Calculated properties

| Compound | Case | Theory | Remark | Volume per cation site [Å³] |
|---|---|---|---|---|
| P42/nmc tetragonal HfO2 containing 6.25% strontium and 6.25% molybdenum on the metal sites | stress-free, one quasi-random Hf28Sr2Mo2O64 cell | r²SCAN+rVV10 | the tetragonal cell is distorted, and is tetragonal only on average | 33.75 |